Computed values

LDA predicts that cubic KBaHfNbO6 (F-43m) has a computed band gap of 2.4 eV.